{"formula": "NbV₆Mo₁₂", "sg": "P1̄, No. 2", "xc": "r2SCAN", "Fermi-level density of states [per eV per atom]": 0.54}
{"formula": "La3Pd3Au", "sg": "C2/m", "xc": "r2SCAN", "Fermi-level density of states [per eV per atom]": 0.70}
{"formula": "CrH2", "sg": "I4/mmm", "xc": "r2SCAN", "Fermi-level density of states [per eV per atom]": 0.18}
{"formula": "MgTiZn4", "sg": "Pmmm", "xc": "r2SCAN", "Fermi-level density of states [per eV per atom]": 0.30}